CH$_3$NH* → CH$_2$NH* + H* on the Si-terminated Mo$_3$Si(110) surface
functional: harmonic transition-state theory on RPBE//rev-vdW-DF2
200 °C forward rate constant, log10(k/s⁻¹): 1.1
300 °C forward rate constant, log10(k/s⁻¹): 3.1
400 °C forward rate constant, log10(k/s⁻¹): 4.5
log10 of the site-normalized backward rate constant in s⁻¹ at unit coverages, 300 °C: 10.2

reaction Pt(CH3)(Cp)* → Pt(Cp)* + CH3* on Si-terminated PtSi(011) (axes b < a < c)
functional: harmonic transition-state theory on RPBE//rev-vdW-DF2
remark: the surface itself rearranges; the saddle is mainly another motion than the bond's breaking
200 °C forward rate constant, log10(k/s⁻¹): 11.3
300 °C forward rate constant, log10(k/s⁻¹): 11.6
400 °C forward rate constant, log10(k/s⁻¹): 11.8

step in which adsorbed MoO$_2$Br$_2$ and adsorbed Al react to give adsorbed MoO$_2$Br and adsorbed AlBr on Mo(110)
functional: harmonic transition-state theory on rev-vdW-DF2
remark: this method missed its lab check on barriers; close to its periodic image, so may depend on the cell's size
log10 of the site-normalized forward rate constant in s⁻¹ at unit coverages, 200 °C: 3.2
log10 of the site-normalized forward rate constant in s⁻¹ at unit coverages, 300 °C: 4.9
log10 of the site-normalized forward rate constant in s⁻¹ at unit coverages, 400 °C: 6.1
log10 of the site-normalized backward rate constant in s⁻¹ at unit coverages, 300 °C: 7.2

the reaction C2H4* → 2 CH2* on Si-terminated NiSi2(111)
functional: harmonic transition-state theory on r2SCAN+rVV10//rev-vdW-DF2
remark: the same calculation in rev-vdW-DF2 missed its lab check on barriers; the barrier may be too low, as DFT didn't follow the whole path
200 °C forward rate constant, log10(k/s⁻¹): -4.3
300 °C forward rate constant, log10(k/s⁻¹): -1.3
400 °C forward rate constant, log10(k/s⁻¹): 0.9
log10 of the site-normalized backward rate constant in s⁻¹ at unit coverages, 300 °C: 6.4
log10 of the reactive sticking coefficient at 300 °C: -7.1

dissociation of adsorbed CH$_3$OH into adsorbed CH$_2$OH and H on F-precovered Ir(111) (3.9 F atoms per nm²), in-plane cell area 1.03 nm²
functional: harmonic transition-state theory on RPBE//rev-vdW-DF2
200 °C forward rate constant, log10(k/s⁻¹): 3.2
300 °C forward rate constant, log10(k/s⁻¹): 4.9
400 °C forward rate constant, log10(k/s⁻¹): 6.0
log10 of the site-normalized backward rate constant in s⁻¹ at unit coverages, 300 °C: 6.3

Al(N(CH$_3$)$_2$)I* dissociation to AlI* + N(CH$_3$)$_2$* on γ-TiAl(110) (Al-terminated)
functional: harmonic transition-state theory on r2SCAN+rVV10//rev-vdW-DF2
remark: the same calculation in rev-vdW-DF2 missed its lab check on barriers; the slab's lower magnetic state isn't used
200 °C forward rate constant, log10(k/s⁻¹): 2.6
300 °C forward rate constant, log10(k/s⁻¹): 4.4
400 °C forward rate constant, log10(k/s⁻¹): 5.8
log10 of the site-normalized backward rate constant in s⁻¹ at unit coverages, 300 °C: 8.4

CH$_2$N* → HCN* + H* on the Si-terminated TaSi$_2$(10$\bar{1}$2) surface
functional: harmonic transition-state theory on r2SCAN+rVV10//rev-vdW-DF2
remark: the same calculation in rev-vdW-DF2 missed its lab check on barriers; the surface itself rearranges
200 °C forward rate constant, log10(k/s⁻¹): -2.0
300 °C forward rate constant, log10(k/s⁻¹): 0.7
400 °C forward rate constant, log10(k/s⁻¹): 2.6
log10 of the site-normalized backward rate constant in s⁻¹ at unit coverages, 300 °C: 1.8

reaction Ti(N(CH3)2)4* + H* → Ti(N(CH3)2)3* + HN(CH3)2* on Si-terminated C49-TiSi2(021) (axes a < c < b)
functional: harmonic transition-state theory on optB88-vdW//rev-vdW-DF2
remark: the same calculation in rev-vdW-DF2 missed its lab check on barriers; the saddle is only one stage's, and another may be higher; DFT didn't follow the whole path
log10 of the site-normalized forward rate constant in s⁻¹ at unit coverages, 200 °C: 3.5
log10 of the site-normalized forward rate constant in s⁻¹ at unit coverages, 300 °C: 5.4
log10 of the site-normalized forward rate constant in s⁻¹ at unit coverages, 400 °C: 6.8
log10 of the site-normalized backward rate constant in s⁻¹ at unit coverages, 300 °C: 0.2

surface reaction Rh(CH$_2$CHCH$_2$)(CH$_2$CHCH)_ads → Rh(CH$_2$CHCH$_2$)_ads + CH$_2$CHCH_ads at the Al/Rh-terminated (110) surface of RhAl
functional: harmonic transition-state theory on r2SCAN+rVV10//rev-vdW-DF2
remark: the same calculation in rev-vdW-DF2 missed its lab check on barriers; no saddle, as the path falls straight to the products
200 °C forward rate constant, log10(k/s⁻¹): 1.7
300 °C forward rate constant, log10(k/s⁻¹): 3.7
400 °C forward rate constant, log10(k/s⁻¹): 5.2
log10 of the site-normalized backward rate constant in s⁻¹ at unit coverages, 300 °C: 12.6

step Rh(CH$_2$CHCH$_2$)* + H* ⟶ CH$_3$CHCH$_2$* + Rh* on the Rh(111) slab
functional: harmonic transition-state theory on r2SCAN+rVV10//rev-vdW-DF2
remark: the same calculation in rev-vdW-DF2 missed its lab check on barriers; the saddle is only one stage's, and another may be higher; DFT didn't follow the whole path; the slab's lower magnetic state isn't used
log10 of the site-normalized forward rate constant in s⁻¹ at unit coverages, 200 °C: 3.7
log10 of the site-normalized forward rate constant in s⁻¹ at unit coverages, 300 °C: 5.2
log10 of the site-normalized forward rate constant in s⁻¹ at unit coverages, 400 °C: 6.3
log10 of the site-normalized backward rate constant in s⁻¹ at unit coverages, 300 °C: 11.0

reaction Al(iPr-amd)Cl* → Al(iPr-amd)* + Cl* on Al-terminated θ-CuAl2(001), iPr-amd: N,N'-diisopropylacetamidinate
functional: harmonic transition-state theory on optB88-vdW//rev-vdW-DF2
remark: the same calculation in rev-vdW-DF2 missed its lab check on barriers
200 °C forward rate constant, log10(k/s⁻¹): 8.5
300 °C forward rate constant, log10(k/s⁻¹): 9.5
400 °C forward rate constant, log10(k/s⁻¹): 10.1
log10 of the site-normalized backward rate constant in s⁻¹ at unit coverages, 300 °C: 13.1

reaction dmbd* → CH3C(CH)C(CH2)CH3* + H* on Ru(10-11), dmbd: 2,3-dimethylbutadiene
functional: harmonic transition-state theory on RPBE//rev-vdW-DF2
200 °C forward rate constant, log10(k/s⁻¹): 9.4
300 °C forward rate constant, log10(k/s⁻¹): 10.1
400 °C forward rate constant, log10(k/s⁻¹): 10.6
log10 of the site-normalized backward rate constant in s⁻¹ at unit coverages, 300 °C: 6.4
log10 of the reactive sticking coefficient at 300 °C: -0.1